Simulation summary

At the HSE06 hybrid DFT level, tricadmium diphosphide [R-3] shows a theoretical smallest direct band-gap energy Eg,dir of 0.38 eV. Measurements on Cd3P2 (P42/nmc) find a band gap of 0.5 eV.
According to r2SCAN meta-GGA, AgInO(AsO₄) [P-1] has a theoretical smallest direct band-gap energy Eg,dir of 0.60 eV.
At the r2SCAN+rVV10 level, AlRhS3 [R-3] shows a theoretical smallest direct band-gap energy Eg,dir of 0.50 eV.
According to HSE06 hybrid DFT, Y8MnFe3Sc3AlO24 [Cc] has a theoretical smallest direct band-gap energy Eg,dir of 2.71 eV and a theoretical Eg^SOC of 2.69 eV.
At the HSEsol level, Ba4TiAs4 [P-43n] shows a theoretical smallest direct band-gap energy Eg,dir of 1.54 eV, a theoretical Eg^SOC of 1.48 eV, a mass per unit volume of 4.98 g/cc and an energy relative to the most stable decomposition products of -31 meV/atom.
According to HSE06 hybrid DFT, Cs2K2LiInSn3 [Cc] has a theoretical smallest direct band-gap energy Eg,dir of 1.17 eV and a theoretical Eg^SOC of 1.08 eV.
According to HSE06 hybrid DFT, KCoO₂ [P4/nmm] has a theoretical smallest direct band-gap energy Eg,dir of 3.24 eV and a mass per unit volume of 3.75 g/cc. Experimentally, KCoO2 (P4/nmm) has a density of 3.65 g/cm³ (tetragonal, powder, directly measured, not X-ray density).
According to HSE06 hybrid DFT, Y₆RhO₁₂ [R-3] has a theoretical smallest direct band-gap energy Eg,dir of 1.44 eV.
At the r2SCAN meta-GGA level, Y2CoVN4 [P21] shows a theoretical smallest direct band-gap energy Eg,dir of 0.26 eV.
At the r2SCAN+rVV10 level, GeSi₂N₄ [R-3] shows a theoretical smallest direct band-gap energy Eg,dir of 4.44 eV.
At the HSE06 hybrid DFT level, ordered K₀.₇₅Li₀.₂₅Ge [Pnma] shows a theoretical smallest direct band-gap energy Eg,dir of 1.69 eV and a theoretical Eg^SOC of 1.69 eV.
At the HSE06 hybrid DFT level, Ge2TcO6 [P-31m] shows a theoretical smallest direct band-gap energy Eg,dir of 2.77 eV.
According to HSE06 hybrid DFT, wurtzite beryllium telluride [P6₃mc] has a theoretical smallest direct band-gap energy Eg,dir of 3.53 eV. Measurements on BeTe (zinc blende, F-43m) find a smallest direct gap of 4.1 eV (300 K, optical reflection).
At the r2SCAN meta-GGA level, Ba₂ScCrN₄ [P-1] shows a theoretical smallest direct band-gap energy Eg,dir of 0.69 eV.
At the HSE06 hybrid DFT level, Bi2RuO6 [P-1] shows a theoretical smallest direct band-gap energy Eg,dir of 1.77 eV.
At the HSE06 hybrid DFT level, AgAuTe [I4₁22] shows a theoretical smallest direct band-gap energy Eg,dir of 1.09 eV.
At the r2SCAN meta-GGA level, BaPdSc2O6 [P21/c] shows a theoretical smallest direct band-gap energy Eg,dir of 1.74 eV.
At the HSE06 hybrid DFT level, K₂LiAlH₆ [Fm-3m] shows a theoretical smallest direct band-gap energy Eg,dir of 4.03 eV.
At the HSE06 hybrid DFT level, SrYAlTiO₆ [Pc] shows a theoretical smallest direct band-gap energy Eg,dir of 4.87 eV and a theoretical Eg^SOC of 4.86 eV.
According to HSE06 hybrid DFT, barium orthoborate [R-3c] has a theoretical smallest direct band-gap energy Eg,dir of 6.07 eV.
At the HSE06 hybrid DFT level, CsSrBr3 [Pnma] shows a theoretical smallest direct band-gap energy Eg,dir of 5.80 eV.
At the HSE06 hybrid DFT level, Ta₂NbO₈ [P-1] shows a theoretical smallest direct band-gap energy Eg,dir of 3.80 eV.
According to HSE06 hybrid DFT, AgHgBr₃ [Pmn2₁] has a theoretical smallest direct band-gap energy Eg,dir of 2.03 eV.
According to r2SCAN meta-GGA, ordered LiGa₀.₇₅Al₀.₂₅Ge [P-4m2] has a theoretical smallest direct band-gap energy Eg,dir of 0.36 eV.